According to r²SCAN, NiSi (MnP-type), (101) twin boundary, As on Si site (on a Si site at a distance of 0.3 Å from the grain boundary plane, 1 solute atom per 1.01 nm² of boundary) (remark: not checked against measurements) has a solute segregation energy, referenced to a substitutional site in bulk NiSi (negative values favour segregation) of -0.25 eV.